Relaxed structures from a DFT study of NH2 adsorbed on hydroxylated α-Al2O3(1-102), with 4.1 terminal OH and 4.1 bridging OH per nm²

They can include metastable forms and reference structures, such as a clean host or a free molecule. Learned potentials proposed many of the starting structures, and made any amorphous part.

A slab (Al60H22NO100, net moment 1 μB), relaxed in r2SCAN+rVV10 with the first 65 atoms held:
183
Lattice="10.7983 0 0 0.6738 11.2722 0 0 0 30" pbc="T T F"
H 9.309 0.597 5
H 5.128 2.852 5.002
H 0.938 5.106 5
H 7.551 7.364 5.001
H 3.372 9.616 5.002
O 9.184 0.006 5.743
O 5 2.26 5.744
O 0.815 4.515 5.743
O 7.428 6.771 5.744
O 3.245 9.024 5.744
H 6.199 1.309 6.363
H 2.016 3.564 6.362
H 8.631 5.818 6.363
H 4.444 8.073 6.362
H 11.059 10.328 6.363
O 6.59 0.655 7.027
O 2.405 2.909 7.026
O 9.019 5.164 7.027
O 4.834 7.418 7.027
O 0.65 9.673 7.026
O 1.938 0.255 7.116
O 8.552 2.51 7.116
O 4.368 4.764 7.116
O 10.981 7.018 7.116
O 6.796 9.273 7.116
Al 8.48 0.653 7.254
Al 4.296 2.907 7.255
Al 10.91 5.162 7.255
Al 6.725 7.416 7.255
Al 2.541 9.671 7.255
Al 1.013 1.689 7.575
Al 7.627 3.944 7.575
Al 3.443 6.198 7.575
Al 10.056 8.452 7.575
Al 5.872 10.707 7.576
O 10.252 0.896 8.113
O 4.387 1.123 8.067
O 6.068 3.151 8.114
O 0.202 3.378 8.067
O 1.883 5.405 8.114
O 6.816 5.633 8.067
O 8.497 7.659 8.114
O 2.631 7.887 8.067
O 4.312 9.914 8.114
O 9.245 10.141 8.067
Al 2.867 0.288 8.807
Al 9.481 2.543 8.807
Al 5.297 4.797 8.807
Al 1.112 7.052 8.807
Al 7.726 9.306 8.807
Al 6.195 1.466 8.877
Al 2.01 3.721 8.877
Al 8.624 5.976 8.878
Al 4.439 8.23 8.877
Al 11.053 10.484 8.877
O 7.992 1.322 9.22
O 1.819 1.793 9.235
O 3.807 3.576 9.22
O 8.433 4.047 9.235
O 10.421 5.831 9.22
O 4.249 6.301 9.235
O 6.236 8.085 9.22
O 10.862 8.556 9.235
O 2.051 10.34 9.22
O 6.678 10.811 9.236
O 10.098 2.154 10.538
O 5.911 4.407 10.536
O 1.727 6.663 10.536
O 8.34 8.919 10.536
O 4.153 11.173 10.539
O 5.492 1.72 10.557
O 1.308 3.974 10.558
O 7.921 6.231 10.556
O 3.736 8.486 10.558
O 10.351 10.741 10.557
Al 8.588 0.925 10.901
Al 1.11 2.058 10.933
Al 4.401 3.176 10.901
Al 7.72 4.312 10.93
Al 11.019 5.432 10.9
Al 3.535 6.568 10.929
Al 6.829 7.687 10.9
Al 10.149 8.826 10.929
Al 2.652 9.949 10.905
Al 5.957 11.08 10.929
O 7.097 0.096 11.633
O 1.234 0.351 11.621
O 2.914 2.346 11.636
O 7.846 2.601 11.613
O 9.528 4.602 11.63
O 3.659 4.855 11.609
O 5.34 6.856 11.628
O 10.274 7.112 11.608
O 1.157 9.114 11.629
O 6.088 9.367 11.61
Al 3.035 0.64 12.34
Al 6.356 1.768 12.344
Al 9.661 2.89 12.309
Al 2.168 4.022 12.345
Al 5.466 5.143 12.305
Al 8.784 6.281 12.334
Al 1.284 7.402 12.305
Al 4.595 8.539 12.339
Al 7.895 9.655 12.305
Al 11.218 10.789 12.343
O 4.848 0.544 12.707
O 9.452 0.974 12.681
O 0.669 2.791 12.712
O 5.267 3.226 12.681
O 7.276 5.053 12.7
O 1.081 5.483 12.68
O 3.089 7.306 12.701
O 7.694 7.737 12.678
O 9.704 9.56 12.702
O 3.509 9.995 12.689
O 6.953 1.377 14.034
O 8.937 3.158 14.001
O 2.768 3.634 14.024
O 4.747 5.411 13.995
O 9.377 5.886 14.02
O 0.567 7.666 13.998
O 5.195 8.129 14.017
O 7.176 9.92 13.998
O 1.011 10.397 14.025
O 2.356 0.9 14.053
Al 5.428 0.141 14.436
Al 8.754 1.231 14.355
Al 4.557 3.473 14.357
Al 7.892 4.663 14.426
Al 0.376 5.739 14.356
Al 3.698 6.913 14.428
Al 6.99 7.991 14.353
Al 10.32 9.166 14.425
Al 2.826 10.281 14.386
Al 1.305 2.382 14.453
O 4.706 1.809 15.14
O 0.5 4.064 15.121
O 7.122 6.312 15.123
O 2.931 8.564 15.131
O 9.543 10.819 15.119
O 10.549 1.572 15.178
O 6.375 3.838 15.158
O 2.183 6.084 15.171
O 8.797 8.335 15.165
O 4.618 10.553 15.172
Al 5.561 5.517 15.64
Al 7.99 10.016 15.646
Al 9.75 3.264 15.653
Al 1.372 7.773 15.656
Al 3.171 1.011 15.869
Al 6.467 2.039 15.939
Al 2.262 4.305 15.977
Al 8.892 6.553 15.975
Al 4.703 8.797 15.964
Al 11.302 11.055 15.969
O 6.391 0.171 16.128
O 2.174 2.468 16.133
O 8.816 4.693 16.126
O 4.635 6.943 16.117
O 11.23 9.196 16.12
O 8.348 2.048 16.224
O 4.165 4.304 16.21
O 10.778 6.552 16.208
O 6.597 8.802 16.211
O 2.373 11.038 16.217
H 8.739 1.378 16.871
H 4.542 3.666 16.876
H 0.372 5.899 16.87
H 6.981 8.146 16.871
H 2.716 10.384 16.882
O 9.927 0.413 17.498
O 5.752 2.604 17.501
O 1.579 4.96 17.502
O 8.199 7.195 17.497
O 4.024 9.383 17.524
H 4.912 0.258 17.621
N 3.979 0.673 17.61
H 6.333 2.841 18.225
H 1.415 4.337 18.21
H 8.103 6.604 18.243
H 3.93 8.736 18.225
H 10.426 11.047 18.191
H 3.623 0.832 18.545

A slab (Al60H22NO100, net moment 1 μB), relaxed in r2SCAN+rVV10 with the first 65 atoms held:
183
Lattice="10.7983 0 0 0.6738 11.2722 0 0 0 30" pbc="T T F"
H 9.309 0.597 5
H 5.128 2.852 5.002
H 0.938 5.106 5
H 7.551 7.364 5.001
H 3.372 9.616 5.002
O 9.184 0.006 5.743
O 5 2.26 5.744
O 0.815 4.515 5.743
O 7.428 6.771 5.744
O 3.245 9.024 5.744
H 6.199 1.309 6.363
H 2.016 3.564 6.362
H 8.631 5.818 6.363
H 4.444 8.073 6.362
H 11.059 10.328 6.363
O 6.59 0.655 7.027
O 2.405 2.909 7.026
O 9.019 5.164 7.027
O 4.834 7.418 7.027
O 0.65 9.673 7.026
O 1.938 0.255 7.116
O 8.552 2.51 7.116
O 4.368 4.764 7.116
O 10.981 7.018 7.116
O 6.796 9.273 7.116
Al 8.48 0.653 7.254
Al 4.296 2.907 7.255
Al 10.91 5.162 7.255
Al 6.725 7.416 7.255
Al 2.541 9.671 7.255
Al 1.013 1.689 7.575
Al 7.627 3.944 7.575
Al 3.443 6.198 7.575
Al 10.056 8.452 7.575
Al 5.872 10.707 7.576
O 10.252 0.896 8.113
O 4.387 1.123 8.067
O 6.068 3.151 8.114
O 0.202 3.378 8.067
O 1.883 5.405 8.114
O 6.816 5.633 8.067
O 8.497 7.659 8.114
O 2.631 7.887 8.067
O 4.312 9.914 8.114
O 9.245 10.141 8.067
Al 2.867 0.288 8.807
Al 9.481 2.543 8.807
Al 5.297 4.797 8.807
Al 1.112 7.052 8.807
Al 7.726 9.306 8.807
Al 6.195 1.466 8.877
Al 2.01 3.721 8.877
Al 8.624 5.976 8.878
Al 4.439 8.23 8.877
Al 11.053 10.484 8.877
O 7.992 1.322 9.22
O 1.819 1.793 9.235
O 3.807 3.576 9.22
O 8.433 4.047 9.235
O 10.421 5.831 9.22
O 4.249 6.301 9.235
O 6.236 8.085 9.22
O 10.862 8.556 9.235
O 2.051 10.34 9.22
O 6.678 10.811 9.236
O 10.096 2.152 10.536
O 5.911 4.408 10.536
O 1.726 6.664 10.536
O 8.337 8.919 10.539
O 4.157 11.172 10.538
O 5.493 1.72 10.558
O 1.308 3.976 10.556
O 7.921 6.232 10.558
O 3.738 8.486 10.557
O 10.35 10.738 10.557
Al 8.586 0.921 10.901
Al 1.106 2.057 10.93
Al 4.405 3.178 10.9
Al 7.72 4.313 10.929
Al 11.014 5.433 10.899
Al 3.535 6.571 10.928
Al 6.836 7.695 10.905
Al 10.142 8.825 10.929
Al 2.648 9.943 10.901
Al 5.968 11.076 10.933
O 7.098 0.092 11.636
O 1.232 0.346 11.613
O 2.914 2.348 11.63
O 7.844 2.6 11.609
O 9.525 4.602 11.627
O 3.661 4.858 11.608
O 5.342 6.86 11.629
O 10.273 7.112 11.609
O 1.157 9.114 11.633
O 6.092 9.368 11.621
Al 3.047 0.635 12.309
Al 6.353 1.768 12.345
Al 9.651 2.889 12.305
Al 2.171 4.027 12.334
Al 5.468 5.147 12.305
Al 8.779 6.284 12.339
Al 1.281 7.401 12.304
Al 4.604 8.534 12.343
Al 7.893 9.658 12.34
Al 11.214 10.786 12.344
O 4.853 0.536 12.712
O 9.451 0.972 12.681
O 0.662 2.798 12.7
O 5.265 3.229 12.68
O 7.274 5.051 12.701
O 1.081 5.482 12.678
O 3.09 7.306 12.701
O 7.694 7.741 12.689
O 9.707 9.561 12.707
O 3.511 9.991 12.681
O 2.323 0.903 14.001
O 6.952 1.379 14.024
O 8.932 3.156 13.995
O 2.763 3.631 14.019
O 4.751 5.411 13.997
O 9.379 5.874 14.017
O 0.562 7.665 13.998
O 5.196 8.142 14.025
O 1.013 10.395 14.034
O 7.215 9.917 14.053
Al 8.741 1.218 14.356
Al 1.278 2.408 14.425
Al 4.561 3.484 14.356
Al 7.882 4.658 14.428
Al 0.376 5.736 14.352
Al 3.706 6.911 14.425
Al 7.01 8.026 14.386
Al 10.287 9.158 14.436
Al 2.814 10.248 14.355
Al 5.489 0.128 14.453
O 4.684 1.809 15.121
O 0.508 4.057 15.123
O 7.115 6.309 15.13
O 2.929 8.564 15.119
O 9.565 10.826 15.139
O 10.56 1.583 15.158
O 6.367 3.829 15.171
O 2.184 6.08 15.165
O 8.803 8.298 15.172
O 4.609 10.589 15.178
Al 9.745 3.262 15.64
Al 1.376 7.761 15.646
Al 3.137 1.009 15.653
Al 5.557 5.518 15.656
Al 8.03 10.029 15.868
Al 11.325 11.056 15.938
Al 6.446 2.05 15.977
Al 2.278 4.298 15.975
Al 8.888 6.542 15.964
Al 4.689 8.8 15.97
O 6.359 0.213 16.133
O 2.202 2.438 16.126
O 8.82 4.688 16.117
O 4.617 6.941 16.12
O 11.249 9.188 16.128
O 8.349 2.049 16.21
O 4.165 4.297 16.207
O 10.782 6.546 16.211
O 6.558 8.783 16.218
O 2.408 11.066 16.224
H 8.725 1.411 16.876
H 4.557 3.644 16.87
H 0.367 5.891 16.871
H 6.901 8.128 16.882
H 2.798 10.395 16.872
O 9.936 0.348 17.5
O 5.763 2.705 17.502
O 1.585 4.94 17.497
O 8.208 7.127 17.524
O 3.987 9.43 17.498
H 9.771 9.271 17.617
N 8.841 9.691 17.608
H 10.515 0.575 18.229
H 5.598 2.082 18.21
H 1.489 4.348 18.242
H 8.11 6.476 18.221
H 3.817 8.793 18.193
H 8.486 9.85 18.544
